Calculated properties

We ran DFT-r2SCAN on CaIrIn2Ga2 in Pmma and found that its maximum ρλ over the transport axes is 43.8 ×10⁻¹⁶ Ω m².
We ran DFT-r2SCAN on Au8Mg2Ni in Immm, no. 71 and found that its maximum ρλ over the transport axes is 17.5 ×10⁻¹⁶ Ω m².